Q: What does LDA give for Mg2Zn2S3Se [P3m1]?
A: The atomic volume is 21 Å³/atom.